Calculated properties

1. zinc-blende GaAs, defect pair of a silicon-for-arsenic substitution and a missing arsenic atom (Si_{As}–v_{As}), Cs geometry, charge q = +2: RPBE at r2SCAN's lattice mean bond length d_Si–Ga from the defect Si to its 4 nearest Ga atoms (64-atom host supercell, 1×1×1 k-mesh) 2.361 angstrom